With HSE12s, we obtain for SrIrZn₂ (R3m) ((0001) in-plane biaxial strain of -1.5%) a density of states within about 0.2 eV of the Fermi level of 0.323 states/eV per atom, a mean Fermi velocity of 5.387 10⁵ m/s, an energy relative to the unstrained cell of 6.891 meV/atom and a mean in-plane stress, positive in tension of -3.278 GPa.

With r2SCAN+SOC, we obtain for Pd₄AuSn (C2/m) ([001] axis strained uniaxially by +1.5%) a density of states within about 0.2 eV of the Fermi level of 0.379 states/eV per atom, an energy relative to the unstrained cell of 0.986 meV/atom and a uniaxial stress, positive in tension of 1.257 GPa.

With r2SCAN meta-GGA, we obtain for SrGaB2O6 (R-3) (+1% biaxial strain in the (0001) plane) a density of states within about 0.2 eV of the Fermi level of 0.753 states/eV per atom, an energy relative to the unstrained cell of 1.597 meV/atom and a mean in-plane stress, positive in tension of 2.051 GPa.

With DFT (PBEsol), we obtain for CaScSe₂ (P4/mmm) a density of states within about 0.2 eV of the Fermi level of 0.399 states/eV per atom, a mean Fermi velocity of 5.804 10⁵ m/s, a shear modulus (Hill average) of 44.44 GPa, a Young's modulus (Hill average) of 109.7 GPa, an elastic constant C11 of 123.0 GPa and an elastic constant C12 of 66.74 GPa.

Calculations on Ba2Ag (I4/mcm) with r2SCAN meta-GGA yield a density of states within about 0.2 eV of the Fermi level of 1.077 states/eV per atom, a Drude plasma energy (mean over directions) of 3.049 eV, a Drude plasma energy (in the basal plane) of 2.889 eV, a Drude plasma energy (along c) of 3.347 eV, a resistivity times mean free path, ρλ (mean over directions) of 21.40 10⁻¹⁶ Ω m² and a resistivity times mean free path, ρλ (in the basal plane) of 23.91 10⁻¹⁶ Ω m².

Calculations on YAg₂Zn₂ (I4/mmm) ((110) in-plane biaxial strain of +1.2%) with r2SCAN-L yield a density of states within about 0.2 eV of the Fermi level of 0.533 states/eV per atom.

With SCAN, we obtain for L11 PtCu ((112̄0) in-plane biaxial strain of +4.5%) a density of states within about 0.2 eV of the Fermi level of 0.434 states/eV per atom and a mean Fermi velocity of 7.611 10⁵ m/s.

Calculations on InGa₃PBi₃ (Amm2) with r2SCAN meta-GGA yield a density of states within about 0.2 eV of the Fermi level of 0.170 states/eV per atom.

Calculations on Hf2PdAg (Fm-3m) with HSE06 hybrid DFT yield a density of states within about 0.2 eV of the Fermi level of 0.908 states/eV per atom and a mean Fermi velocity of 4.386 10⁵ m/s.

With DFT (PBEsol), we obtain for Y₃Sb₂Se (P3̄m1) a density of states within about 0.2 eV of the Fermi level of 0.292 states/eV per atom, a shear modulus (Hill average) of 41.77 GPa, a Young's modulus (Hill average) of 104.7 GPa, an elastic constant C11 of 121.7 GPa, an elastic constant C12 of 35.96 GPa and an elastic constant C13 of 53.70 GPa.

Calculations on Ca₂Cu₂SiGe (P6̄m2) with DFT (PBEsol) yield a density of states within about 0.2 eV of the Fermi level of 0.804 states/eV per atom.

Calculations on ordered Sn₀.₅Ge₁.₅C (P3m1) (at a pressure of 5 GPa) with DFT-LDA yield a density of states within about 0.2 eV of the Fermi level of 0.181 states/eV per atom.

With HSE03, we obtain for AlLa (Pm3̄m) a density of states within about 0.2 eV of the Fermi level of 0.253 states/eV per atom and a mean Fermi velocity of 5.960 10⁵ m/s.

Calculations on Zr₂Ru (P3̄m1) (using the Ta₂Ru cell parameters) with DFT (PBEsol) yield a density of states within about 0.2 eV of the Fermi level of 1.056 states/eV per atom.

Calculations on ZrNb₃C₄ (Pm3̄m) with WC yield a density of states within about 0.2 eV of the Fermi level of 0.337 states/eV per atom.

With v2-sregTM, we obtain for full-Heusler MnFe₂Si (+3.6% [110]/[001] shear strain) a density of states within about 0.2 eV of the Fermi level of 0.973 states/eV per atom, a mean Fermi velocity of 1.322 10⁵ m/s, a spin polarisation near the Fermi level of 99.03 % and a largest spin moment on one atom of 2.413 μB.

Calculations on L12 TaRh₃ (+2.4% [001] uniaxial strain, lateral dimensions fixed) with DFT-LDA yield a density of states within about 0.2 eV of the Fermi level of 0.539 states/eV per atom, a mean Fermi velocity of 5.288 10⁵ m/s, an energy relative to the unstrained cell of 11.70 meV/atom and a uniaxial stress, positive in tension of 11.05 GPa.

With HSE06 hybrid DFT, we obtain for TaZr₃Mo₃Al (R3) a density of states within about 0.2 eV of the Fermi level of 0.735 states/eV per atom.

Calculations on Ag₄Zn₂InGa (Cmmm) with DFT (PBEsol) yield a density of states within about 0.2 eV of the Fermi level of 0.281 states/eV per atom.

Calculations on TaWMo₂As₄ (Amm2) with WC yield a density of states within about 0.2 eV of the Fermi level of 0.421 states/eV per atom.

With PBEsol+SOC, we obtain for Sc₂SbSe (R3m) (using the Sc₂SbTe cell parameters) a density of states within about 0.2 eV of the Fermi level of 0.759 states/eV per atom and a mean Fermi velocity of 2.506 10⁵ m/s.

With rSCAN, we obtain for ZnZr₂N (R3m) a density of states within about 0.2 eV of the Fermi level of 0.507 states/eV per atom and a mean Fermi velocity of 3.573 10⁵ m/s.

Calculations on ZrSnNi4 (F-43m) (at 2.5 GPa) with HSE06 hybrid DFT yield a density of states within about 0.2 eV of the Fermi level of 0.715 states/eV per atom.

With HSE12s+SOC, we obtain for ZrAuZn₄ (P6/mmm) ((112̄0) in-plane biaxial strain of +1.6%) a density of states within about 0.2 eV of the Fermi level of 0.377 states/eV per atom.